ordered Ge0.6875Si0.3125 (space group Cm), antimony-for-germanium substitution (site 8 of 11), 1 out of 33 by HSE06 (remark: doubtful) => theoretical largest eigenvalue gap in the neighborhood of the Fermi level 0.806 eV
Ni2MgSi2 (100) surface (space group I4/mmm), 11.4 Å thick film by PBEsol => density of states within about 0.2 eV of the Fermi energy 0.456 states/eV per atom
BSi2P (space group I-42d), arsenic-for-phosphorus substitution, 1 out of 16 by vdW-DF-cx (remark: doubtful: it includes the strain energy of another functional's geometry) => substitution energy E_sub 0.58 eV
IrCdKCl6 (space group C2) by HSE06 => cell volume per atom 28.6 Å^3/atom
RuTiBa2O6 (space group Fm-3m) by PBEsol => E_f -2.57 eV per atom
SnSrP2O8 (space group P-3), neutral hydrogen interstitial, 36-atom supercell, elemental reference states by SevenNet-0 (machine-learned potential) => E_form 0.08 eV
ordered Sc2AgIn0.5Al0.5 (space group R-3m), neutral scandium vacancy (next to 4 Ag, 1 Al, 3 In and 6 Sc), 32-atom supercell, elemental reference states by r2SCAN => E_form 1.94 eV
FeIr2Rh (space group I4/mmm) by PET-OMat-S (machine-learned potential) => polycrystalline shear modulus in the Voigt-Reuss-Hill approximation 171.4 GPa, Young's modulus (Voigt–Reuss–Hill average) 381.4 GPa, C11 308.1 GPa, C12 95.18 GPa, C13 81.70 GPa, C33 345.8 GPa
B5N4P (space group I-4), (100) surface, 12.1 Å film by HSE06 => theoretical minimum vertical band gap 1.595 eV
Ni3Pt3Fe (space group Cm) by r2SCAN => net magnetization 0.88 Bohr magnetons per atom
MgZrRh (space group Pnma) by optB86b-vdW => density of states within about 0.4 eV of the Fermi energy 0.622 states/eV per atom
ordered In0.375Al0.625P0.125As0.875 (space group Pm), neutral arsenic antisite on the indium site (site 2 of 3), supercell size: 32 atoms by PBEsol => theoretical gap between the highest occupied and lowest unoccupied levels 0.097 eV
CdY2Ge2 (space group P4/mbm), gold-for-cadmium substitution, 1 out of 6 by optB88-vdW => density of states within about 0.4 eV of the Fermi energy 0.346 states/eV per atom
GaNi2Sc3 (110) surface (space group P4/mmm), 4.5 Å thick film by r2SCAN => average nearest-neighbour interatomic distance 2.520 Å, geometric slab thickness excluding atomic radii 2.430 Å, shortest interatomic contact 2.441 Å
parkerite-type Bi2Ni3Se2, neutral selenium antisite on the bismuth site (site 1 of 2), supercell size: 28 atoms by LDA => density of states within about 0.4 eV of the Fermi energy 0.444 states/eV per atom
Ni2SrSi2N (space group I4/mmm), calcium-for-strontium substitution, 1 out of 5 by HSE06 => density of states within about 0.4 eV of the Fermi energy 0.252 states/eV per atom
hexagonal SnTi3 (10-11) surface, 6.9 Å thick film by r2SCAN => surface energy 1.98 J/m²
La2CaO4 (space group Fd-3m), chlorine-for-oxygen substitution, 1 out of 16 by r²SCAN+rVV10 => M_tot per cell 1 Bohr magnetons, largest local magnetic moment (spin contribution) 0.094 Bohr magnetons
SnPbSe2 (001) surface (space group Cmmm), 15.1 Å thick film by LDA => IP 4.26 eV
Li2RbF3 (100) surface (space group I4/mmm), 5.8 Å thick film by HSE06 => theoretical energy band gap 7.38 eV
Sn5PbSe5S (space group Cm) by PBE0-1/3 (remark: doubtful: it includes the strain energy of another functional's geometry) => formation energy referenced to the C2/m phases of PbSn5Se6 and PbSn5S6 2.058 meV per atom
Al5Co2 (space group P63/mmc), palladium-for-aluminum substitution (next to 6 Al and 6 Co), 1 out of 20 by PBEsol => substitution energy E_sub 0.18 eV
AgPdY2 (space group P4/mmm), neutral palladium vacancy, 32-atom supercell, elemental reference states by MACE-MPA-0 (machine-learned potential) => E_form 2.28 eV
β-magnesium molybdate, copper-for-molybdenum substitution (site 1 of 2), 1 out of 4 by PBEsol => M_tot per cell 2.999 Bohr magnetons
SrAg3Ga2 (space group C2/m), (110) surface, 8.2 Å film by r2SCAN => surface energy 0.91 J/m²
ordered In0.5Ga0.5BAs2 (010) surface (space group P1), 3.7 Å thick film by BEEF-vdW => IP 5.39 eV
Ga5Al3As6Sb2 (space group Pm), Te substituting for Sb (next to 1 Al and 3 Ga), 1 in 4 by PBEsol => substitution energy E_sub 0.27 eV
Cs3PoSe (space group P-6), As substituting for Po (site 2 of 2), 1 in 6 by PBEsol => M_tot per cell 1 Bohr magnetons, largest local magnetic moment (spin contribution) 0.738 Bohr magnetons
spinel V2MgO4 by r2SCAN (remark: not the ground state) => unit-cell parameter a 8.391 Å; vs experimental value: a = 8.413 Å (spinel)
Hf2Cu3Ga (space group Fmmm), Ag substituting for Cu (site 1 of 2), 16.7% Ag by LDA => density of states within about 0.4 eV of the Fermi energy 0.690 states/eV per atom
trirutile-type Bi2MgO6, gold-for-bismuth substitution, 1 out of 8 by LDA => theoretical gap between the highest occupied and lowest unoccupied levels 0.070 eV
SnAuCu (110) surface (space group F-43m), 6.4 Å thick film by HSE06 (remark: doubtful: it includes the strain energy of another functional's geometry) => surface energy 0.76 J/m²